Simulation summary

C2H12Ga2N2 [P21/c]; HSE06+D3(BJ); theoretical VBM–CBM gap: 6.06 eV
NaLa$_2$TlSe$_3$S [P1]; HSE06 hybrid DFT; theoretical VBM–CBM gap: 2.16 eV